Calculated properties

## Lu2Ti2O7 (C2/m), -1.5% uniaxial strain along [001]
DFT (PBEsol) results
calculated bandgap energy: 3.69 eV

## Sc3Co2Ni intermetallic (P4/mmm, no. 123)
mBEEF results
calculated bandgap energy: 0.00 eV